Computed values

* IrCuAl6 [P-6m2], at 6 GPa: RPBE V/N 15 Å³ per atom
* FeNbTe2Se2 [P-6m2, #187]: optB86b-vdW electronic DOS in a window of about ±0.2 eV centered on the Fermi energy 0.962 states/eV per atom, spin polarization P close to the Fermi level -12.34 %, largest local spin magnetic moment μ_spin 1.709 Bohr magnetons
* HfZr3N4 [P4/mmm, #123]: RPBE DOS at the Fermi level 0.306 states/eV per atom
* diamond-structure Si, at 8 GPa: PET-MAD-S 1.6 (machine-learned potential) bulk modulus B 125 GPa; vs experimental value: Si (Fd-3m) at ambient pressure: bulk modulus = 100 GPa (single crystal, 298 K, from single-crystal elastic constants)